Computed values

r2SCAN ΔSCF on r2SCAN+rVV10 geometries run on α-cristobalite SiO2(101) with 2.4 OSiMe3 and 2.4 OH per nm², surface O atom (bonded to H and Si, and to Ga of the adsorbate; 3.3 Å below the adsorbate-free surface's top heavy atom) beside intact adsorbed GaCl3, coverage 0.61 per nm² (remark: its lab check passed, but had no case like this; one of several forms of this termination) finished: EB(O 1s) (adsorbate-free surface E_vac = 0, calibrated to one experimental line) = 539.26 eV, EB(O 1s) − EB(substrate O 1s) = 2.00 eV, O 1s initial-state shift vs. the substrate line = 1.98 eV, final-state relaxation term in BE(O 1s) − BE(substrate O 1s) = 0.02 eV